{"formula": "Mo (molybdenum)", "sg": "Im-3m, cubic", "xc": "DFT-PBEsol", "remark": "not checked against measurements", "Mo Frenkel pair formation energy for well-separated defects [eV]": 10.63}